First-principles data

Li<sub>2</sub>MnV<sub>2</sub>S<sub>6</sub> (C2/m)
functional: r²SCAN + spin-orbit coupling
magnetic anisotropy constant K: 0.041 MJ/m³
magnetocrystalline anisotropy energy: 0.016 meV per magnetic atom
μ₀H_K: 0.24 T
magnetic hardness parameter κ: 0.53
theoretical (BH)_max: 37 kJ/m³

Mn2Pd3Zn (P2/m)
functional: r²SCAN + spin-orbit coupling
magnetic anisotropy constant K: 0.011 MJ/m³
magnetocrystalline anisotropy energy: 0.0031 meV per magnetic atom

V5Mo4Co (P4/mmm)
functional: r²SCAN + spin-orbit coupling
magnetic anisotropy constant K: -0.034 MJ/m³
magnetocrystalline anisotropy energy: -0.029 meV per magnetic atom

Co<sub>3</sub>Ni<sub>2</sub> (R-3m)
functional: r²SCAN + spin-orbit coupling
magnetic anisotropy constant K: 0.44 MJ/m³
magnetocrystalline anisotropy energy: 0.029 meV per magnetic atom
μ₀H_K: 0.72 T
magnetic hardness parameter κ: 0.49
theoretical (BH)_max: 461 kJ/m³

CaCo<sub>2</sub>B<sub>2</sub>N (I4/mmm)
functional: r²SCAN + spin-orbit coupling
magnetic anisotropy constant K: 0.13 MJ/m³
magnetocrystalline anisotropy energy: 0.025 meV per magnetic atom

VNiAu (I4mm)
functional: r²SCAN + spin-orbit coupling
magnetic anisotropy constant K: 5.54 MJ/m³
magnetocrystalline anisotropy energy: 1.4 meV per magnetic atom

Fe3Al4 (I4/mmm)
functional: r²SCAN + spin-orbit coupling
magnetic anisotropy constant K: -0.35 MJ/m³
magnetocrystalline anisotropy energy: -0.098 meV per magnetic atom

NiPt<sub>3</sub>Cu<sub>4</sub> (Immm)
functional: r²SCAN + spin-orbit coupling
magnetic anisotropy constant K: 1.13 MJ/m³
magnetocrystalline anisotropy energy: 0.73 meV per magnetic atom

CuMnAsS4 (Imma)
functional: r²SCAN + spin-orbit coupling
magnetic anisotropy constant K: 0.016 MJ/m³
magnetocrystalline anisotropy energy: 0.012 meV per magnetic atom
μ₀H_K: 0.14 T
magnetic hardness parameter κ: 0.50
theoretical (BH)_max: 15 kJ/m³

Sc<sub>8</sub>CoPd<sub>2</sub> (C2/m)
functional: r²SCAN + spin-orbit coupling
magnetic anisotropy constant K: 0.032 MJ/m³
magnetocrystalline anisotropy energy: 0.045 meV per magnetic atom

Rb<sub>2</sub>CrBr<sub>2</sub>Cl<sub>2</sub> (Cmce)
functional: r²SCAN + spin-orbit coupling
magnetic anisotropy constant K: 0.0001 MJ/m³
magnetocrystalline anisotropy energy: 0.0001 meV per magnetic atom

Ba<sub>2</sub>CrHfO<sub>6</sub> (I4/mmm)
functional: r²SCAN + spin-orbit coupling
magnetic anisotropy constant K: -0.31 MJ/m³
magnetocrystalline anisotropy energy: -0.26 meV per magnetic atom

Sc<sub>3</sub>Co<sub>2</sub>Cd (P4/mmm)
functional: r²SCAN + spin-orbit coupling
magnetic anisotropy constant K: -0.067 MJ/m³
magnetocrystalline anisotropy energy: -0.022 meV per magnetic atom

FeCoNi<sub>6</sub> (P4/mmm)
functional: r²SCAN + spin-orbit coupling
magnetic anisotropy constant K: -0.48 MJ/m³
magnetocrystalline anisotropy energy: -0.032 meV per magnetic atom

Ti<sub>2</sub>V (P2<sub>1</sub>/m)
functional: r²SCAN + spin-orbit coupling
magnetic anisotropy constant K: 0.0065 MJ/m³
magnetocrystalline anisotropy energy: 0.0020 meV per magnetic atom

Ti<sub>2</sub>W<sub>2</sub>Mn (I4/mmm)
functional: r²SCAN + spin-orbit coupling
magnetic anisotropy constant K: 1.09 MJ/m³